First-principles data

With PET-OMat-S (machine-learned potential), we obtain for Sc2AsTe in #194 (biaxially strained by -2% in the (0001) plane) an E(ε) − E(0) of 6.504 meV atom⁻¹ and a mean in-plane normal stress in the tension-positive convention of -2.258 GPa.
With r2SCAN meta-GGA, we obtain for Rb2HgGeSe4 in #121 ((100) plane strained biaxially by -1.5%, remaining dimensions unchanged) an E(ε) − E(0) of 2.786 meV atom⁻¹ and a mean in-plane normal stress in the tension-positive convention of -1.019 GPa.
With rSCAN, we obtain for MgBeGe2P4 in #82 (biaxially strained by -3.6% in the (001) plane) an E(ε) − E(0) of 22.30 meV atom⁻¹ and a mean in-plane normal stress in the tension-positive convention of -5.277 GPa.
Calculations on Ga5AlP4Sb2 in #25 (biaxially strained by -1.5% in the (001) plane) with r2SCAN meta-GGA yield an E(ε) − E(0) of 4.185 meV atom⁻¹ and a mean in-plane normal stress in the tension-positive convention of -1.990 GPa.
Calculations on wurtzite aluminum antimonide in #186 (biaxially strained by -0.75% in the (0001) plane) with PET-MAD-S 1.6 (machine-learned potential) yield an E(ε) − E(0) of 1.228 meV atom⁻¹ and a mean in-plane normal stress in the tension-positive convention of -0.894 GPa.
With optPBE-vdW, we obtain for Rb2BiSbO4 in #5 (ε_[100] = -3%, uniaxial) an E(ε) − E(0) of 2.292 meV atom⁻¹ and a σ (uniaxial, tension positive) of -1.077 GPa.
With r2SCAN meta-GGA, we obtain for pyrite-type zinc peroxide (biaxially strained by -4.5% in the (001) plane) (remark: doubtful: two programs disagree under PBEsol) an E(ε) − E(0) of 38.50 meV atom⁻¹.
Calculations on MgCdTe2 in P-4m2 (-1.2% biaxial strain in the (001) plane) with PBEsol+D3 yield an E(ε) − E(0) of 0.914 meV atom⁻¹ and a mean in-plane normal stress in the tension-positive convention of -0.442 GPa.
With vdW-DF3-opt2, we obtain for In2PbGeTe2 in #8 ((001) plane strained biaxially by +3%, remaining dimensions unchanged) an E(ε) − E(0) of 11.85 meV atom⁻¹ and a mean in-plane normal stress in the tension-positive convention of 1.869 GPa.
With rVV10, we obtain for ZnN6 in #14 (biaxially strained by +2% in the (001) plane) an E(ε) − E(0) of 1.476 meV atom⁻¹ and a mean in-plane normal stress in the tension-positive convention of 0.826 GPa.
Calculations on GaAl2N3 in #156 (ε_[0001] = -3%, uniaxial) with DFT (PBEsol) yield an E(ε) − E(0) of 12.41 meV atom⁻¹ and a σ (uniaxial, tension positive) of -11.91 GPa.
Calculations on trigonal selenium in #152 ([0001], [1-100] shear strain component = +3.38%) with PET-MAD-S 1.6+D3(BJ) (machine-learned potential) yield an E(ε) − E(0) of 1.576 meV atom⁻¹ and a stress in shear of 0.540 GPa.
With r2SCAN+rVV10, we obtain for RbPbTlBr6 in #149 (biaxially strained by +1.5% in the (11-20) plane) an E(ε) − E(0) of 0.472 meV atom⁻¹ and a mean in-plane normal stress in the tension-positive convention of 0.129 GPa.
Calculations on Cu2Al2S3Te in #5 (biaxially strained by +2.25% in the (100) plane) with DFT-LDA yield an E(ε) − E(0) of 5.335 meV atom⁻¹ and a mean in-plane normal stress in the tension-positive convention of 1.891 GPa.
With DFT (PBEsol), we obtain for Cd2Zn2S3Te in #160 (biaxially strained by -2% in the (0001) plane) an E(ε) − E(0) of 6.124 meV atom⁻¹ and a mean in-plane normal stress in the tension-positive convention of -2.116 GPa.
Calculations on yttrium orthoaluminate (YAlO3) in #156 (biaxially strained by -1% in the (0001) plane) with MACE-MPA-0 (machine-learned potential) yield an E(ε) − E(0) of 2.848 meV atom⁻¹ and a mean in-plane normal stress in the tension-positive convention of -3.537 GPa.